compound  symmetry  functional  remark  result
lithium manganese oxide Li$_6$Mn$_2$O$_7$  No. 2  HSE06  -  computed least direct gap 3.79 eV
Th2N2Se  P-3m1  HSE06  -  computed least direct gap 2.46 eV; computed band gap with spin-orbit coupling 2.25 eV; computed least direct gap with spin-orbit coupling 2.43 eV
rubidium strontium zinc oxide Rb$_2$SrZn$_2$O$_4$  No. 12  HSE06  -  computed least direct gap 3.32 eV; computed band gap with spin-orbit coupling 3.31 eV
C$_{10}$H$_{16}$N$_2$O$_4$  No. 4  r2SCAN+rVV10  -  computed least direct gap 3.85 eV
Tl$_2$VCl$_5$F  No. 107  r2SCAN+U+rVV10  -  computed least direct gap 1.17 eV; computed band gap with spin-orbit coupling 0.97 eV
lithium magnesium silicide Li$_{14}$MgSi$_4$  No. 122  HSE06  -  computed least direct gap 0.51 eV; computed band gap with spin-orbit coupling 0.38 eV
thallium mercury thorium bromide Tl$_2$HgThBr$_6$  No. 146  HSE06  -  computed least direct gap 4.13 eV; computed band gap with spin-orbit coupling 3.72 eV; computed least direct gap with spin-orbit coupling 3.77 eV
Na2CuV2O4F6·2H2O  P21/c  HSE06  -  computed least direct gap 4.09 eV
lead rhenium oxide Pb$_2$ReO$_5$  No. 13  HSE06  -  computed least direct gap 1.27 eV
LaAlTe2  Pm  r2SCAN+rVV10  -  computed least direct gap 0.73 eV; computed band gap with spin-orbit coupling 0.46 eV
Tl2Ge3Br8  C2/m  HSE06  -  computed least direct gap 2.99 eV; computed band gap with spin-orbit coupling 2.80 eV; computed least direct gap with spin-orbit coupling 2.92 eV
francium thulium mercury selenide FrTmHgSe$_3$  No. 63  HSE06  4f levels left out  computed least direct gap 2.25 eV; computed band gap with spin-orbit coupling 2.15 eV; computed least direct gap with spin-orbit coupling 2.15 eV